DFT results

## PtGeS in P2$_1$3, #198
r2SCAN+rVV10 results
density ρ: 9.79 g cm⁻³
energy relative to competing phases: 18 meV/atom
atomization energy per atom: 5.09 eV per atom

## Ti$_5$Sc$_3$C$_8$ in R$\bar{3}$m, #166
r2SCAN with the coupling to phonons results
γ (r2SCAN): 17.95 mJ/(mol K²)

## Ga$_2$PtO$_5$ in C2/m, #12
HSE results
atomic volume: 12 Å^3/atom

## Si$_5$C$_2$N$_4$(11$\bar{2}$0) in P31m, #157
r²SCAN results
remark: may be polar
surface energy σ: 2.9 J/m^2